Calculated properties

With revTPSS, we obtain for CaGa2 in P63/mmc (+2% biaxial strain in the (0001) plane) a density of states within about 0.2 eV of the Fermi energy of 0.139 states/eV per atom.

Calculations on rhombohedral HfTiSe4 in R-3m with PBE yield a density of states within about 0.2 eV of the Fermi energy of 0.534 states/eV per atom.

Calculations on B2 WMo in Pm-3m (at 6 GPa) with PBEsol yield a density of states within about 0.2 eV of the Fermi energy of 0.510 states/eV per atom, an avg. Fermi velocity vF of 6.554 10⁵ m/s and an enthalpy difference with respect to the CuPt-type structure of -427.1 meV per atom.

With PBEsol, we obtain for VMoN2 in P4/mmm (on the lattice of TiMoN2) a density of states within about 0.2 eV of the Fermi energy of 0.851 states/eV per atom, an avg. Fermi velocity vF of 3.747 10⁵ m/s, a spin polarization around the Fermi energy of 17.17 % and a highest spin moment of any atom of 0.550 Bohr magnetons.

Calculations on orthorhombic WRuO4 in Cmmm (biaxially strained by +2% in the (010) plane) with PBE yield a density of states within about 0.2 eV of the Fermi energy of 0.460 states/eV per atom, a strain energy of 16.64 meV per atom and an average in-plane normal stress (+ tensile, − compressive) of 11.04 GPa.

Calculations on cubic YHg in Pm-3m with WC (remark: doubtful: the average over energy may be far from the value at the Fermi level itself, and can even change the other way) yield a density of states within about 0.2 eV of the Fermi energy of 1.134 states/eV per atom.

With WC, we obtain for SnSi4C2Ge3 in Cm (+2% uniaxial strain along [001], other dimensions held) a density of states within about 0.2 eV of the Fermi energy of 0.128 states/eV per atom.

With PBEsol, we obtain for rhombohedral bismuth monotelluride in R-3m a density of states within about 0.2 eV of the Fermi energy of 0.641 states/eV per atom.